Simulation summary

Crystal	Space group	Case	experimental value	Theory	Remark	Result
cubic Ba2TbSbO6	Fm-3m	(110) surface, 8.9 Å thick film	-	DFT (PBEsol)	-	net magnetic moment μ 0.6 μB/atom
trigonal mercury monoxide	P3221	-	HgO (Pnma): band gap = 2.2 eV	HSE06+D3	-	calculated largest energy gap near the Fermi level 2.688 eV; calculated HOMO-LUMO gap 2.688 eV
MoCl4	C2/m	-	-	r2SCAN+rVV10	-	bulk elastic modulus 22 GPa
RaAgSF	P4/nmm	(100) surface, 8.6 Å film	-	revTPSS	-	electron affinity 2.4 eV
InGaAl2B2Sb6	P1	-	-	r2SCAN+D3(BJ)	-	calculated E_gap 0.2 eV
Cs2GeI4	I4/mmm	(100) surface, 8.7 Å film	-	hybrid DFT (HSE06)	-	ionization potential 5.1 eV
Ba3Sb2O	Pbam	Si substituting for Sb (site 1 of 2), 1 in 16	-	DFT-LDA	doubtful	calculated HOMO-LUMO gap 0.000 eV
tetragonal lanthanum platinum borocarbide	I4/mmm	N_C, 1/5 substitution	-	DFT (r2SCAN)	-	substitution energy -1.7 eV
tetragonal Ag3SbO4	P4122	-	-	hybrid DFT (HSE06)	-	hole effective mass mh* harmonically averaged over directions 2.192 m_e
tetragonal Ti3Ag4	I4/mmm	-	-	DFT (PBEsol)	-	density of states N(E) averaged over approximately EF ± 0.4 eV 0.659 states/eV per atom; spin polarization near the Fermi level 8.02 %; maximum spin magnetic moment on a single atom 0.497 μB
cubic YIrZn4	F-43m	neutral Zn_Ir, 24-atom supercell, referenced to the pure elements	-	DFT (PBEsol)	-	defect formation enthalpy ΔHf 2.6 eV
tetragonal BaAu2GaAl	I-4m2	(100) surface, 4.5 Å thick film	-	DFT (r2SCAN)	-	average nearest-neighbour interatomic distance 2.713 angstrom; film thickness measured between the outermost atomic centers 2.655 angstrom; closest atom–atom distance 2.532 angstrom
monoclinic PbMnBr4	P2/m	isolated sheet, 3 ML	-	HLE16	-	calculated E_gap 3.2 eV
monoclinic ordered W0.75Mo0.25S0.75Se1.25	Pm	-	-	HSE06+D3(BJ)	-	calculated largest energy gap near the Fermi level 1.388 eV; calculated HOMO-LUMO gap 1.388 eV
orthorhombic Mo4Al3SiGe4	Imm2	-	-	PET-MAD-S 1.6 (machine-learned potential)	-	bulk elastic modulus 164 GPa
tetragonal BaMgAu2Zn	I-4m2	(100) surface, 8.7 Å thick film	-	TM	doubtful: it includes the strain energy of another functional's geometry	γ_surf 0.9 J/m2
Ti3VC2P2	P3m1	-	-	DFT (PBEsol)	-	elastic constant C33 383.6 GPa; elastic constant C44 203.5 GPa; ν_VRH 0.259; polycrystalline longitudinal elastic wave velocity vl 8.690 km s⁻¹; polycrystalline shear wave velocity 4.957 km s⁻¹; Debye temperature from elastic wave velocities 719.8 K
rhombohedral KLi2As	R-3m	-	-	rev-vdW-DF2	-	electron band mass 0.16 m_e
monoclinic ordered Hf0.5Zr0.5NbS4	C2/m	Br_S (site 1 of 4), 1/16 substitution	-	DFT-LDA	-	density of states N(E) averaged over approximately EF ± 0.4 eV 0.314 states/eV per atom
W2MoVS8	Imm2	-	-	N12	doubtful	density of states N(E) averaged over approximately EF ± 0.4 eV 0.284 states/eV per atom
trigonal ordered CdTe0.375Se0.5S0.125	P3m1	-	-	DFT (PBEsol)	-	hole effective mass mh* harmonically averaged over directions 0.145 m_e; energy of mixing ΔE_mix (reference states: Cd2SeS and Cd2TeSe, both in space group P3m1) 1.886 meV atom⁻¹
Ca6GaAu7	P1	far pair	-	DFT (PBEsol)	-	density of states N(E) averaged over approximately EF ± 0.4 eV 0.481 states/eV per atom
orthorhombic indium monoantimonide	Cmcm	Ga_In (site 1 of 2), 16.7% Ga doping	-	DFT-LDA	-	density of states N(E) averaged over approximately EF ± 0.4 eV 0.419 states/eV per atom
rhombohedral Ca2MgAl3	R-3m	In_Al, 1/24 substitution	-	DFT-LDA	-	density of states N(E) averaged over approximately EF ± 0.4 eV 0.542 states/eV per atom